DFT results

compound, symmetry, method, remark, heat of formation [eV/atom]
Sr3Au2Sn2, C2/m, optPBE-vdW, doubtful: it includes the strain energy of another functional's geometry, -0.75
BaMgAsF, P4/nmm, DFT (r2SCAN), -, -2.32
In3Ga2P4Sb, R3m, PET-OMAD-S (machine-learned potential), -, -0.17
Au6Cu5In, P2/m, DFT (PBEsol), -, -0.06